Calculated properties

With r²SCAN, we obtain for an O atom (bonded to 2 In, 1 Ga and 1 Zn; to 2 In and 1 Ga without the defect; 3.47 Å from the defect) at interstitial H (charge -1; as a hydroxyl; nearest metals Zn at 2.4 Å, Ga at 2.4 Å, Ga at 2.8 Å, Ga at 3.4 Å and Ga at 3.6 Å) in amorphous InGaZnO4 generated with a cooling rate of 270 K/ps (remark: not checked against measurements; a learned potential made the glass; metals trap two of the electrons, and in HSE06 such forms are almost never as stable as charge +1; includes a lasting rearrangement of the glass; without the cell's charged background, about 0.2 eV higher per unit of positive charge; with the core hole its sign may differ) an O 1s binding energy shift in the initial-state approximation, relative to the O mean in the pristine film of 0.26 eV and an initial-state O 1s core-level shift (CLS) from the same atom's binding energy in the pristine structure of 0.33 eV.